{"formula": "amorphous Si3N4 film surface with NH2 and NH site densities of 4.3 and 4.3 nm⁻², respectively", "case": "tricarbonyl(trimethylenemethane)ruthenium adsorbed on a full inhibitor layer of HCOOH (bound by HCOOH + NH2* → CHO2* + NH3; 4.3 per nm²), 1.16 nm² supercell", "xc": "optB88-vdW//r2SCAN+rVV10", "remark": "not checked against measurements; one patch of a glass that a learned potential made; the slab has a lower form", "molecular adsorption energy (negative if bound) [eV]": -0.79}
{"formula": "bare Mo(110) slab", "case": "bis(tert-butylimido)bis(dimethylamido)molybdenum adsorbed on a full inhibitor layer of trimethoxy(propyl)silane (bound by Si(nPr)(OMe)3 → SiC5H13O2* + CH2O* + ½ H2; 2.0 per nm²), less one molecule per cell,, 1.54 nm² supercell", "xc": "rev-vdW-DF2//r2SCAN+rVV10", "remark": "not checked against measurements; it binds more strongly between the inhibitors", "molecular adsorption energy (negative if bound) [eV]": -1.05}
{"formula": "bare Ru(0001) slab", "case": "TiCl4 adsorbed on a full inhibitor layer of acetic acid (bound by AcOH → C2H3O2* + ½ H2; 7.6 per nm²), 1.57 nm² supercell", "xc": "rev-vdW-DF2//r2SCAN+rVV10", "remark": "not checked against measurements; the adsorbed precursor is ionized, so this holds only at about one per cell", "molecular adsorption energy (negative if bound) [eV]": -0.62}
{"formula": "methylated amorphous SiO2 (a model of SiOCH), with 2.8 Si-CH3 and 1.4 OH per nm²", "case": "bis(ethylcyclopentadienyl)ruthenium adsorbed, 1.45 nm² cell", "xc": "r2SCAN+rVV10", "remark": "not checked against measurements; one patch of a glass that a learned potential made; the slab may have a lower form", "molecular adsorption energy (negative if bound) [eV]": -0.84}